DFT results

- Cu4AuAg [C2/m], -1% uniaxial strain along [010]: LDA DOS near E_F (about ±0.4 eV) 0.273 states/eV per atom